Calculated properties

formula	symmetry	method	formation enthalpy [eV/atom]
Ta2WC3	I4/mmm	MACE-MPA-0 (machine-learned potential)	-0.38
TlAsSe3	P21	PET-MAD-S 1.6 (machine-learned potential)	-0.22